Calculated properties

crystal  symmetry  method  result
tetragonal ZrPd6Ag  P4/mmm  DFT (r2SCAN)  ε′(633 nm) 8.7; imaginary part of the relative permittivity at 633 nm 27
trigonal Y6Ge3S14  P3  DFT (r2SCAN)  elastic constant C11 114 GPa; elastic constant C12 41.1 GPa; elastic constant C13 55.1 GPa; elastic constant C33 55.7 GPa; elastic constant C44 43.5 GPa; elastic constant C14 1.5 GPa
C5H14AsF3O2P2  P-1  r²SCAN+rVV10  C 2p electron count per atom (filled states) 3.6; occupied C 2p band centre relative to the VBM -4.10 eV; H 1s electron count per atom (filled states) 0.6; occupied H 1s band centre relative to the VBM -4.48 eV; As 4s electron count per atom (filled states) 1.6; occupied As 4s band centre relative to the VBM -6.55 eV
Cu4AgZn8  I4/mmm  DFT (r2SCAN)  partial DOS of Cu 3d states at EF per eV and Cu atom 0.051; partial DOS of Ag 4d states at EF per eV and Ag atom 0.027; partial DOS of Zn 3d states at EF per eV and Zn atom 0.004
orthorhombic BaCu2Si3  Cmcm  DFT (r2SCAN)  average QTAIM charge of Ba 1.25 e; average QTAIM charge of Cu -0.19 e; average QTAIM charge of Si -0.29 e
monoclinic Sr2CuGe  P21/m  DFT (r2SCAN)  total magnetic moment per atom 0.09 μB per atom
monoclinic Sr2CrMoO6  P21/c  r²SCAN+U  electric field gradient Vzz at Sr -1.84 ×10²¹ V/m²; asymmetry parameter of the electric field gradient at Sr 0.89; Sr quadrupolar coupling magnitude 13.6 MHz; highest ν_NQR(Sr) 2.11 MHz; electric field gradient Vzz at Cr 3.15 ×10²¹ V/m²; asymmetry parameter of the electric field gradient at Cr 0.43
Ca4GeBr5  C2/m  r²SCAN+rVV10  Ge 4s electron count per atom (filled states) 1.7; barycentre of the filled part of the Ge 4s band referenced to the Fermi energy -7.23 eV; Ge 4p electron count per atom (filled states) 4.1; barycentre of the filled part of the Ge 4p band referenced to the Fermi energy -0.53 eV; Br 4p electron count per atom (filled states) 5.7; barycentre of the filled part of the Br 4p band referenced to the Fermi energy -4.03 eV
monoclinic Rb3La2PmSe6  C2/m  r²SCAN+rVV10  a-axis hole effective mass 0.76 mₑ; hole effective mass along b 0.76 mₑ; mh* (⊥ ab plane) 3.5 mₑ
cubic Sr2FeTaO6  Fm-3m  r²SCAN+U  mean Bader basin volume V_Bader of Sr 16.1 Å3; mean Bader basin volume V_Bader of Fe 7.2 Å3; mean Bader basin volume V_Bader of Ta 8.7 Å3; mean Bader basin volume V_Bader of O 13.0 Å3
rhombohedral Y2TeSe  R3m  r²SCAN+rVV10  volume 26.3 Å³/atom
LaRhTe  P3m1  DFT (r2SCAN)  plasma energy ħω_p 2.03 eV; √⟨v_F²⟩ 3.65 ×10⁵ m/s; resistivity–mean free path product (ρλ) 51.7 ×10⁻¹⁶ Ω m²; ħω_p,min 1.79 eV; maximum plasma energy ħω_p 2.14 eV; ρλ product along the best axis 45.1 ×10⁻¹⁶ Ω m²